Task: estimate the HSE06 on r2SCAN geometries result for an O atom (bonded to 2 Ga and 1 Zn; 3.57 Å from the defect) at an O vacancy (charge 0; the missing O was bonded to 1 In, 2 Ga and 1 Zn; nearest metals Ga at 1.8 Å, In at 1.8 Å, Zn at 2.5 Å, Ga at 2.5 Å and Ga at 3.5 Å) in amorphous InGaZnO_x (In/Ga/Zn molar ratio 3/2/1) (remark: such values missed their lab check; a learned potential made the glass).
Answer: ¹⁷O C_Q 3.92 MHz

Q: What does LAK on r2SCAN geometries give for an O atom (bonded to 1 In and 3 Zn; 3.45 Å from the defect) at interstitial H (charge -1; as a hydroxyl; nearest metals Zn at 2.4 Å, Zn at 2.4 Å, Zn at 2.4 Å, Zn at 2.4 Å and In at 2.5 Å) in indium zinc oxide (amorphous, 1 In per 2 Zn) (remark: such values missed their lab check; a learned potential made the glass; it may ionize in a larger cell; metals trap two of the electrons, and in HSE06 such forms are almost never as stable as charge +1)?
A: The ¹⁷O C_Q is -3.66 MHz.

Task: estimate the r2SCAN result for an O atom (bonded to 3 Ga at 1.85 to 1.87 Å) in amorphous Ga-Zn oxide (Ga:Zn = 5:1) (defect-free, quenched sample 8) (remark: such values missed their lab check; a learned potential made the glass).
Answer: ¹⁷O C_Q 5.99 MHz and asymmetry parameter of the nuclear quadrupole interaction 0.03

Task: estimate the HSE06 on r2SCAN geometries result for an O atom (bonded to 1 Ga and 3 Zn; 3.06 Å from the defect) at an O vacancy (charge +2; the missing O was bonded to 1 Ga and 2 Zn; nearest metals Zn at 1.7 Å, Ga at 2.6 Å, Zn at 3.1 Å, Zn at 3.2 Å and Ga at 3.3 Å) in gallium zinc oxide (amorphous, 1 Ga per 2 Zn) (remark: such values missed their lab check; a learned potential made the glass; the sign means little, as η is near 1).
Answer: ¹⁷O C_Q -2.42 MHz

Q: What does LAK on r2SCAN geometries give for an O atom (bonded to 2 Ga and 1 Zn; to 2 Ga without the defect; 3.13 Å from the defect) at interstitial H (charge -1; as H on metal; nearest metals Zn at 1.7 Å, Ga at 1.7 Å, Ga at 3.2 Å, Ga at 3.3 Å and Ga at 3.4 Å) in gallium zinc oxide (amorphous, 2 Ga per 1 Zn) (remark: such values missed their lab check; a learned potential made the glass; usually not the lowest form at this charge; includes a lasting rearrangement of the glass)?
A: The ¹⁷O C_Q is 4.97 MHz.

Task: estimate the HSE06 on r2SCAN geometries result for an O atom (bonded to 3 Ga; 2.76 Å from the defect) at an O vacancy (charge +2; the missing O was bonded to 3 Ga; nearest metals Ga at 1.7 Å, Ga at 2.0 Å, Ga at 2.8 Å, Ga at 3.3 Å and Ga at 3.3 Å) in amorphous Ga2O3 (remark: such values missed their lab check; a learned potential made the glass; includes a lasting rearrangement of the glass).
Answer: ¹⁷O C_Q 4.17 MHz

Q: What does LAK on r2SCAN geometries give for an O atom (bonded to 3 Ga; 2.96 Å from the defect) at interstitial H (charge -1; as a hydroxyl; nearest metals Ga at 2.4 Å, In at 2.8 Å, Ga at 2.9 Å, Ga at 3.1 Å and Ga at 3.4 Å) in indium gallium oxide (amorphous, 1 In per 2 Ga) (remark: such values missed their lab check; a learned potential made the glass; metals trap two of the electrons, and in HSE06 such forms are almost never as stable as charge +1)?
A: The ¹⁷O C_Q is 5.53 MHz.

Task: estimate the HSE06 on r2SCAN geometries result for an O atom (bonded to 2 In and 2 Zn at 1.92 to 2.27 Å) in amorphous InGaZnO_x (In/Ga/Zn molar ratio 1/1/4) (quenched sample no. 5, free of defects) (remark: such values missed their lab check; a learned potential made the glass; the sign means little, as η is near 1).
Answer: ¹⁷O C_Q 3.09 MHz

Q: What does r2SCAN give for an O atom (bonded to 1 In, 1 Ga and 1 Zn; to 1 In and 2 Zn without the defect; 1.63 Å from the defect) at interstitial H (charge -1; as a hydroxyl; nearest metals Zn at 2.3 Å, In at 2.6 Å, Ga at 2.8 Å, In at 2.9 Å and Zn at 3.0 Å) in amorphous InGaZnO_x (In/Ga/Zn molar ratio 5/1/3) (remark: such values missed their lab check; a learned potential made the glass; it may ionize in a larger cell; metals trap two of the electrons, and in HSE06 such forms are almost never as stable as charge +1; the sign means little, as η is near 1)?
A: The ¹⁷O C_Q is -2.21 MHz and the asymmetry parameter of the nuclear quadrupole interaction is 0.97.

Task: estimate the LAK on r2SCAN geometries result for an O atom (bonded to 4 In; 2.52 Å from the defect) at an O vacancy with one H 2.3 Å away (charge -1; as H on metal; the missing O was bonded to 4 In; the metals nearest to the vacant site are Ga at 1.6 Å, In at 2.2 Å, In at 2.3 Å, In at 2.6 Å and In at 3.7 Å) in indium gallium oxide (amorphous, 3 In per 1 Ga) (remark: such values missed their lab check; a learned potential made the glass; it may ionize in a larger cell; metals trap two of the electrons, and in HSE06 such forms are almost never as stable as charge +1).
Answer: ¹⁷O C_Q 2.83 MHz

Q: What does r2SCAN give for an O atom (bonded to 1 Ga and 2 Zn; 3.03 Å from the defect) at interstitial H (charge -1; as H on metal; nearest metals Zn at 1.6 Å, Zn at 1.8 Å, Ga at 3.1 Å, Ga at 3.2 Å and Zn at 3.3 Å) in gallium zinc oxide (amorphous, 1 Ga per 1 Zn) (remark: such values missed their lab check; a learned potential made the glass; usually not the lowest form at this charge)?
A: The ¹⁷O C_Q is 5.39 MHz and the asymmetry parameter of the nuclear quadrupole interaction is 0.31.

Task: estimate the HSE06 on r2SCAN geometries result for an O atom (bonded to 4 In; 3.52 Å from the defect) at interstitial H (charge -1; as a hydroxyl; nearest metals Ga at 2.6 Å, Ga at 2.7 Å, In at 2.7 Å, In at 2.8 Å and In at 3.2 Å) in amorphous In-Ga-Zn oxide (In:Ga:Zn = 3:1:1) (remark: such values missed their lab check; a learned potential made the glass; metals trap two of the electrons, and in HSE06 such forms are almost never as stable as charge +1).
Answer: ¹⁷O C_Q 2.64 MHz